DFT results

We ran r²SCAN on a neutral Ta vacancy (site 1 of 4) in VTa4NbC6 [P3m1] (48-atom cell, from the pure elements) and found that its formation energy E_f is 4.70 eV.